First-principles data

hexagonal Hf2Nb2Al3 [P6/mmm, No. 191], same cell size and shape as Hf2Zr2Al3; LDA; density of states within about 0.2 eV of the Fermi level 0.859 states/eV per atom
HfPdNiAl [P63mc]; SOGGA; density of states within about 0.2 eV of the Fermi level 0.587 states/eV per atom